DFT results

* Rb2Sn2O3 in I213, no. 199: r²SCAN+rVV10 mass density 4.81 g/cm3, decomposition energy ΔE_d (compound minus competing phases) -54 meV per atom, cohesive energy (E_coh) 4.07 eV/atom
* SmPdIn in P-62m: r²SCAN shear modulus G 24 GPa, Young's modulus 67 GPa
* CuAlSiO4 in R3c, no. 161: r²SCAN maximum thickness-mode coupling k_t² for longitudinal bulk acoustic waves 3.9 %, highest longitudinal piezoelectric charge constant 4.9 pC/N, piezoelectric coefficient e_33 along the direction of its maximum 0.45 C/m², max. clamped-film piezoelectric constant e31,f 0.31 C/m², highest longitudinal piezoelectric g constant 116.4 mV m/N, highest thin-film figure of merit for energy harvesting (e31,f²/ε) 2.7 GPa
* BaDyCuTe3 in Cmcm, no. 63: r²SCAN+rVV10 (remark: 4f moments left out) magnetic moment per atom 0.0 μ_B/atom
* AgCdAlTe3 in I-42d, no. 122: a fit to the RPA's screening (on r²SCAN's bands) inverse screening length 1.14 Å⁻¹
* TiS in P-6m2: r²SCAN+rVV10 shear modulus G 110 GPa, Young's modulus 266 GPa
* LiInGe2O6 pyroxene: r²SCAN+rVV10 average volume per atom 12 Å³/atom
* double perovskite LiLa2RuO6: LDA TD-DFT reflectivity R at λ = 58.4 nm 8.2 %, TD-DFT reflectivity R at λ = 30.4 nm 1.77 %, attenuation length at a wavelength of 58.4 nm from time-dependent DFT 7.5 nm, attenuation length at a wavelength of 30.4 nm from time-dependent DFT 18.1 nm
* LaCu3Si2 in C2/m, no. 12: r²SCAN incompressibility 113 GPa
* Ba2Mn(OH)6 in P21/c, no. 14: HSE06, on the structure from r²SCAN+U, of the electrons alone, at long wavelengths optical birefringence 0.009, refractive index (RI) 1.715
* orthorhombic ZnSiN2: r²SCAN BTE-calculated LTC along the a axis at 300 K using r2SCAN 50.67 W/(m·K), b-axis lattice thermal conductivity at 300 K from the Boltzmann transport equation with r2SCAN 52.19 W/(m·K), κ_L,c(300 K) from DFT (r2SCAN) + phonon BTE 60.26 W/(m·K), phonon mean free path at which the normalized cumulative κ_L reaches 0.5 (BTE with r2SCAN, T = 300 K) 700.3 nm, isotopically pure average lattice thermal conductivity at 300 K (r2SCAN, BTE) 56.21 W/(m·K), Γ_4ph/Γ_total of heat-carrying phonons at 300 K (r2SCAN, BTE) 3.7 %
* HgPd2Te3 in P-3m1, no. 164: r²SCAN+rVV10 shear modulus G 19 GPa, Young's modulus 52 GPa
* W5Si3(111) surface in I4/mcm, no. 140: r²SCAN surface energy per unit area 2.6 J m-2
* CsSn6Te8(21-30) surface in P-3, no. 147: r²SCAN+rVV10 surface energy per unit area 0.3 J m-2
* CdSnAsP(110) surface in Cc, no. 9: r²SCAN surface energy per unit area 0.7 J m-2
* Sc3Sb2Se in Immm, no. 71: the Boltzmann equation for a metal (on r²SCAN's electron-phonon coupling, with PBEsol's spin-orbit correction) r2SCAN electron mean free path at 300 K, including any spin-orbit correction 8.9 nm, r2SCAN electron-phonon resistivity at 300 K, SOC-corrected where applicable 24.59 uOhm cm, r2SCAN resistivity of a square wire of width 8 nm at 300 K, including any spin-orbit correction 38.8 uOhm cm, Drude relaxation time at 300 K (r2SCAN, with any spin-orbit correction) 14.5 fs, maximum-to-minimum directional resistivity ratio 1.08, ρ_el-ph (T = 300 K, lowest-resistivity direction) 23.62 uOhm cm